DFT results

Formula; Space group; Case; Functional; Remark; Result; observed
Mn4GaGe3; R3; -; MACE-MPA-0 (machine-learned potential); -; "modulus of rigidity (Hill average) 69.26 GPa; Hill-averaged Young's modulus 171.9 GPa; elastic stiffness coefficient c11 203.6 GPa; elastic stiffness coefficient c12 65.23 GPa; elastic stiffness coefficient c13 66.71 GPa; elastic stiffness coefficient c33 192.8 GPa"; -
AuCuK2C4; P4/mmm; with the lattice vectors of Rb2CuAuC4; r2SCAN meta-GGA; -; calculated minimum direct band gap 2.093 eV; -
SnB2VO6; R-3; -2.4% [0001] uniaxial strain; PBEsol+U; -; maximum site-projected spin moment 1.034 μ_B; -
CdMoSr2O6; Fm-3m; -; LDA+U; -; CBM effective mass 2.03 mₑ; -
GaCu2Mn; Fm-3m; I4/mmm symmetry prior to optimization; DFT-LDA; -; "density of states within about 0.2 eV of the Fermi energy 0.351 states/eV per atom; average electron speed at the Fermi level 7.063 10⁵ m/s; near-E_F spin polarization -1.42 %; maximum site-projected spin moment 3.132 μ_B; energy relative to the Fm-3m phase -0.67 meV per atom"; -
high-temperature BaSiO3; -; pressure: 6 GPa; HSE06+BSE; -; BSE refractive index at 589 nm 1.813; BaSiO3 (P212121) at ambient pressure: refractive index = 1.67
TaS2; -; free-standing 2D crystal; DFT-LDA; without LO-TO splitting; maximum zone-center phonon frequency (no LO-TO splitting) 379 cm-1; -
InSb; Cmcm; pressure: 4 GPa; HSE06 hybrid DFT; -; calculated E_gap 0.0 eV; InSb (cubic, F-43m) at ambient pressure: band gap = 0.18 eV (300 K)
FeLuSi; Pnma; -; PET-OMat-S (machine-learned potential); without LO-TO splitting; maximum zone-center phonon frequency (no LO-TO splitting) 347 cm-1; -
L12 Ir3Ta; -; -; HSE06 hybrid DFT; -; ΔE_f -0.9 eV atom⁻¹; -
MnCd3S2Se2; R-3m; -; DFT (PBEsol); -; "density ρ 6.306 g/cm3; average nearest-neighbor distance 2.683 Å; unit cell dimension a 3.838 Å; lattice constant c 38.03 Å; ⟨d_NN⟩ (Mn site, 6-fold coordination) 2.660 Å"; -
Ti2N2Se; P63/mmc; -; DFT (PBEsol); without LO-TO splitting; maximum zone-center phonon frequency (no LO-TO splitting) 590 cm-1; -